Simulation summary

Formula  Case  Method  Remark  Initial-state In 1s binding energy relative to the average for indium in the defect-free film [eV]  Initial-state ΔBE(In 1s) vs. the same atom without the defect [eV]
amorphous InGaZnO4 (cooled at 3 K/ps)  In atom (bonded to 5 O; 2.72 Å from the defect) at an O vacancy (charge +2; the missing O was bonded to 1 In, 1 Ga and 1 Zn; nearest metals Zn at 2.2 Å, Ga at 2.5 Å, In at 2.7 Å, Ga at 3.2 Å and In at 3.4 Å)  r²SCAN  not checked against measurements; a learned potential made the glass; without the cell's charged background, about 0.2 eV higher per unit of positive charge; with the core hole its sign may differ  0.34  0.39